First-principles data

Cu (Fm-3m), P_i defect, at 1 bar P2, assuming no compound formation by DFT (r2SCAN) (remark: not checked against measurements) => log10 of the solubility in P atoms per host atom (100 °C) -23.6, log10 of the solubility in P atoms per host atom (400 °C) -14.8, log10 of the solubility in P atoms per host atom (800 °C) -10.6
Ru (P63/mmc), P_i defect, PH3/H2 atmosphere at 1 bar per gas, in the absence of compound formation by r2SCAN+rVV10 on rescaled r2SCAN geometries (remark: not checked against measurements; the small cell strains the interstitial, raising its energy) => log10 of the solubility in P atoms per host atom (100 °C) -43.8, log10 of the solubility in P atoms per host atom (400 °C) -24.2, log10 of the solubility in P atoms per host atom (800 °C) -14.9
Ir (Fm-3m), bound vacancy–phosphorus pair, equilibrated vacancies, P_P2 = 1 bar, provided no compound phase forms by r2SCAN+rVV10 on rescaled r2SCAN geometries (remark: not checked against measurements) => log10 of the solubility in P atoms per host atom (100 °C) -5.4, log10 of the solubility in P atoms per host atom (400 °C) -4.3, log10 of the solubility in P atoms per host atom (800 °C) -3.7
TiAl (P4/mmm), interstitial P, under 1 bar of P2, if no compound forms by PBEsol on rescaled r2SCAN geometries (remark: not checked against measurements; run without spin, though r2SCAN would give the crystal moments) => log10 of the solubility in P atoms per host atom (400 °C) -2.3, log10 of the solubility in P atoms per host atom (800 °C) -3.4
W (Im-3m), bound vacancy–phosphorus pair, exposed to PH3 and H2 at 1 bar each, equilibrium vacancy population, compound formation suppressed by RPBE on rescaled r2SCAN geometries (remark: not checked against measurements) => log10 of the solubility in P atoms per host atom (100 °C) -17.1, log10 of the solubility in P atoms per host atom (400 °C) -8.7, log10 of the solubility in P atoms per host atom (800 °C) -4.6
TiSi2 (Fddd), P_i defect, P_Si plus the kicked-out Si atom, p_PH3 = p_H2 = 1 bar, competing compounds not considered by PBEsol on rescaled r2SCAN geometries (remark: not checked against measurements; a lower, broken-up form of the interstitial isn't counted) => log10 of the solubility in P atoms per host atom (100 °C) -26.9, log10 of the solubility in P atoms per host atom (400 °C) -14.3, log10 of the solubility in P atoms per host atom (800 °C) -8.2
Rh (Fm-3m), P trapped at a vacancy, vacancies in equilibrium, under 1 bar each of PH3 and H2, if no compound forms by r2SCAN+rVV10 on rescaled r2SCAN geometries (remark: not checked against measurements; it has a very soft mode at the vacancy, so its vibrations are rough; beyond the dilute limit, so only a formal value) => log10 of the solubility in P atoms per host atom (100 °C) 10.8, log10 of the solubility in P atoms per host atom (400 °C) 7.4, log10 of the solubility in P atoms per host atom (800 °C) 6.0
Mo (Im-3m), P_i defect, at 1 bar P2, assuming no compound formation by DFT (r2SCAN) (remark: not checked against measurements) => log10 of the solubility in P atoms per host atom (100 °C) -44.8, log10 of the solubility in P atoms per host atom (400 °C) -26.9, log10 of the solubility in P atoms per host atom (800 °C) -18.5
IrAl (Pm-3m), P_i defect, at 1 bar P2, assuming no compound formation by r2SCAN+rVV10 on rescaled r2SCAN geometries (remark: not checked against measurements; the real crystal is probably full of vacancies, unlike this ideal one; the small cell strains the interstitial, raising its energy) => log10 of the solubility in P atoms per host atom (100 °C) -84.7, log10 of the solubility in P atoms per host atom (400 °C) -48.9, log10 of the solubility in P atoms per host atom (800 °C) -32.2
NiSi (Pnma), P_i defect, P on the Ni site with the host atom pushed off it, p(P2) = 1 bar, assuming no compound formation by r2SCAN+rVV10 on rescaled r2SCAN geometries (remark: not checked against measurements) => log10 of the solubility in P atoms per host atom (100 °C) -27.9, log10 of the solubility in P atoms per host atom (400 °C) -17.7, log10 of the solubility in P atoms per host atom (800 °C) -12.9
RuAl (Pm-3m), P_i defect, PH3/H2 atmosphere at 1 bar per gas, in the absence of compound formation by RPBE on rescaled r2SCAN geometries (remark: not checked against measurements) => log10 of the solubility in P atoms per host atom (100 °C) -36.8, log10 of the solubility in P atoms per host atom (400 °C) -20.2, log10 of the solubility in P atoms per host atom (800 °C) -12.4